Calculated properties

According to r2SCAN with spin–orbit coupling, holes in B<sub>9</sub>CsH<sub>14</sub> (#2) (remark: The holes are so heavy that they may hop rather than move in bands, which the calculation assumes) has a thermopower at 300 K for a doping level of 1e+18 cm⁻³ of 749 uV/K, a thermopower at 300 K for a doping level of 1e+19 cm⁻³ of 550 uV/K, a thermopower at 300 K for a doping level of 1e+20 cm⁻³ of 352 uV/K and a thermopower at 300 K for a doping level of 1e+21 cm⁻³ of 153 uV/K.

According to HSE06 with spin–orbit coupling, holes in Ca3BiAs (Pmmn) has a thermopower at 300 K for a doping level of 1e+18 cm⁻³ of 481 uV/K, a thermopower at 300 K for a doping level of 1e+19 cm⁻³ of 288 uV/K, a thermopower at 300 K for a doping level of 1e+20 cm⁻³ of 120 uV/K and a thermopower at 300 K for a doping level of 1e+21 cm⁻³ of 27 uV/K.

At the hybrid DFT (HSE06) level, holes in O<sub>2</sub>Pr<sub>2</sub>Se (#164) shows a thermopower at 300 K for a doping level of 1e+18 cm⁻³ of 576 uV/K, a thermopower at 300 K for a doping level of 1e+19 cm⁻³ of 378 uV/K, a thermopower at 300 K for a doping level of 1e+20 cm⁻³ of 190 uV/K and a thermopower at 300 K for a doping level of 1e+21 cm⁻³ of 50 uV/K.

At the HSE06 with spin–orbit coupling level, electrons in KBePO4 (Pna21) shows a thermopower at 300 K for a doping level of 1e+18 cm⁻³ of -417 uV/K, a thermopower at 300 K for a doping level of 1e+19 cm⁻³ of -225 uV/K and a thermopower at 300 K for a doping level of 1e+20 cm⁻³ of -73 uV/K.

According to HSE06 with spin–orbit coupling, electrons in the conduction band of CuGa<sub>3</sub>P<sub>2</sub>Se<sub>2</sub> (#115) has a thermopower at 300 K for a doping level of 1e+18 cm⁻³ of -280 uV/K, a thermopower at 300 K for a doping level of 1e+19 cm⁻³ of -150 uV/K and a thermopower at 300 K for a doping level of 1e+20 cm⁻³ of -63 uV/K.

At the HSE06 with spin–orbit coupling level, electrons in the conduction band of Ba<sub>5</sub>Bi<sub>2</sub>O<sub>2</sub> (#12) shows a thermopower at 300 K for a doping level of 1e+18 cm⁻³ of -504 uV/K, a thermopower at 300 K for a doping level of 1e+19 cm⁻³ of -310 uV/K, a thermopower at 300 K for a doping level of 1e+20 cm⁻³ of -144 uV/K and a thermopower at 300 K for a doping level of 1e+21 cm⁻³ of -47 uV/K.

At the r2SCAN with spin–orbit coupling level, holes in ordered Ba<sub>1.5</sub>Ca<sub>0.5</sub>SnO<sub>3</sub> (#164) shows a thermopower at 300 K for a doping level of 1e+18 cm⁻³ of 481 uV/K, a thermopower at 300 K for a doping level of 1e+19 cm⁻³ of 286 uV/K, a thermopower at 300 K for a doping level of 1e+20 cm⁻³ of 116 uV/K and a thermopower at 300 K for a doping level of 1e+21 cm⁻³ of 30 uV/K.

According to HSE06 with spin–orbit coupling, electrons in the conduction band of As<sub>4</sub>HfPd<sub>4</sub>Ti<sub>2</sub> (#6) has a thermopower at 300 K for a doping level of 1e+18 cm⁻³ of 3 uV/K, a thermopower at 300 K for a doping level of 1e+19 cm⁻³ of 3 uV/K, a thermopower at 300 K for a doping level of 1e+20 cm⁻³ of 0 uV/K and a thermopower at 300 K for a doping level of 1e+21 cm⁻³ of -28 uV/K.